Computed values

## Pd₇InSb₂As₂ (C2/m, no. 12), (100)-oriented surface, 8.1 Å film
SCAN+rVV10 results
WF: 4.61 eV

## La3CuSnS7 (P63), Se substituting for S (site 3 of 3), 1 in 28
GGA-PBEsol results
calculated widest DOS gap near the Fermi level EF: 1.692 eV
calculated ε(lowest unoccupied) − ε(highest occupied): 1.692 eV

## CaSn2Te3 (Immm)
HSE03 results
calculated Eg (direct): 0.930 eV

## W₃VS₄Se₄ (P3m1, no. 156), neutral Se vacancy (site 3 of 4), 36-atom cell
rVV10 results
density of states within about 0.4 eV of the Fermi energy: 0.169 states/eV per atom
spin polarisation in the vicinity of the Fermi level: -29.44 %
net spin magnetic moment per cell: 2.62 Bohr magnetons
max. atomic spin moment ms: 0.797 Bohr magnetons

## lanthanum indium oxide (Imma, no. 74)
revM06 results
calculated electronic band gap: 6.35 eV

## Mo2PtPd6 (C2/m), (001) surface, 11.6 Å film
GGA-PBEsol results
surface formation energy: 2.64 J/m2

## Cr₂InCl₆ (P-31m, no. 162), (11-20)-oriented surface, 6.2 Å film
DFT-LDA results
max. atomic spin moment ms: 3.236 Bohr magnetons

## Zr4NiSn (P4/mcc), Sb substituting for Sn, 1 in 4
r²SCAN results
lattice constant a: 6.686 Å
lattice constant c: 5.598 Å
⟨dNN⟩ (dopant site, 10-fold coordination): 2.972 Å
ΔV_atom/V_atom: -0.083 %

## CaRuAsF (P4/nmm, no. 129), (101)-oriented surface, 10.8 Å film
r²SCAN results
surface formation energy: 1.18 J/m2

## Ca4AgCuN2 (Amm2)
MACE-MPA-0 (machine-learned potential) results
formation energy from the elements: -0.58 eV/atom

## Mg₄IrCu₂ (R-3m, no. 166)
TASK results
calculated electronic band gap: 0.00 eV

## CdI2, neutral Cd vacancy in a sheet, 36-atom cell
r2SCAN+D4 results
conduction band minimum below the vacuum level: 6.68 eV

## La₂CoSi (R3m, no. 160)
r²SCAN results
density of states within about 0.4 eV of the Fermi energy: 1.062 states/eV per atom

## Sr₂CdO₃ (Imm2, no. 44), neutral Sr antisite on the Cd site, 30-atom cell
PBEsol0 results
calculated widest DOS gap near the Fermi level EF: 3.906 eV
calculated ε(lowest unoccupied) − ε(highest occupied): 3.906 eV

## Zr6PdSe2 (P-62m), (10-10) surface, 19.3 Å film
HSE results
WF: 3.69 eV

## Ca₈Ga₂Si (C2/m, no. 12), (100)-oriented surface, 8.5 Å film
BEEF-vdW results
remark: doubtful: it includes the strain energy of another functional's geometry
surface formation energy: 0.70 J/m2